{"formula": "cubic Y2O3", "sg": "Ia-3, No. 206", "case": "vacancy-calcium pair (V_O–Ca_Y), charge 0, spin 1/2, on the Y site with 6 O at a mean 2.28 Å, about C1 symmetry, nucleus: Ca with 5 O at 2.27 to 2.36 Å, part of the defect, 4.22 Å from the atom with the most spin", "xc": "hybrid DFT (HSE06)", "remark": "the isotropic part lacks core polarization", "Ca-43 hyperfine principal value with the smallest modulus [MHz]": -18.0, "intermediate-magnitude principal value of the ⁴³Ca hyperfine tensor [MHz]": -18.0, "largest-magnitude principal value of the ⁴³Ca hyperfine tensor [MHz]": -25.1}
{"formula": "α-Al2O3", "sg": "R-3c", "case": "Ca on Al's site next to interstitial Cu, charge +1, spin 1/2, about C1 symmetry, nucleus: Ca with 6 O at 2.06 to 2.31 Å, part of the defect, 3.86 Å from the atom with the most spin", "xc": "hybrid DFT (HSE06)", "remark": "the isotropic part lacks core polarization", "Ca-43 hyperfine principal value with the smallest modulus [MHz]": -0.54, "intermediate-magnitude principal value of the ⁴³Ca hyperfine tensor [MHz]": -0.58, "largest-magnitude principal value of the ⁴³Ca hyperfine tensor [MHz]": -1.58}
{"formula": "monoclinic Ga2O3", "case": "tin-calcium pair (Sn_Ga–Ca_Ga), charge +1, spin 1/2, on the Ga site with 6 O at a mean 2.00 Å and the Ga site with 6 O at a mean 2.00 Å, about C1 symmetry, nucleus: Ca with 6 O at 2.12 to 2.32 Å, part of the defect, 2.3 Å from the atom with the most spin", "xc": "hybrid DFT (HSE06)", "remark": "the isotropic part lacks core polarization", "Ca-43 hyperfine principal value with the smallest modulus [MHz]": 1.05, "intermediate-magnitude principal value of the ⁴³Ca hyperfine tensor [MHz]": 2.58, "largest-magnitude principal value of the ⁴³Ca hyperfine tensor [MHz]": 2.64}